monoclinic TiZnSiO5 in Cc by DFT (r2SCAN) -> field gradient Vzz (Zn) 9.72 ×10²¹ V/m², field gradient's asymmetry (Zn) 0.76, quadrupole coupling size (Zn) 28.7 MHz, highest NQR line (Zn) 7.89 MHz, field gradient Vzz (Ti) -2.34 ×10²¹ V/m², field gradient's asymmetry (Ti) 0.47
monoclinic PuRbCs2Cl6 in P2_1/c by r2SCAN+rVV10 -> site moments (Pu) 4.70 μB
hexagonal RuTiP in P-62m by DFT (r2SCAN) -> mean Bader basin volume (Ti) 9.6 Å³, mean Bader basin volume (Ru) 15.8 Å³, mean Bader basin volume (P) 15.6 Å³
LiAlI4 in I-4 by r2SCAN+rVV10 -> hole mass (in the ab plane) 3.4 m_e, hole mass (along c) 2.0 m_e